First-principles data

* TaYBa₂O₆ (space group #225), (110) surface, film thickness 11.9 Å: PBE electron affinity (EA) 2.85 eV
* Cu₃Sc (space group #139), (100) surface, film thickness 7.9 Å: PBE surface energy γ 1.33 J m-2
* WS₂ (space group #194), 2D sheet, 1 layer thick: PBE+D3(BJ) cleavage energy 0.55 J m-2
* CdSbS₂Br (space group #12), Si_Sb, doped with 16.7% silicon: PBEsol total spin moment m_s of the cell 1 μB, highest spin moment of any atom 0.201 μB